monoclinic HfO2 (space group P21/c), Sr–vacancy defect pair (Sr_Hf–Va_O), charge -1, spin 1/2, on the O site with 3 Hf at a mean 2.08 Å, about C1 symmetry, nucleus: Hf with 7 O at 2.03 to 2.25 Å, 3.52 Å from the atom with the most spin / PBEsol on HSE06 geometries / net spin on the atom (in its Voronoi cell): 0.007 electrons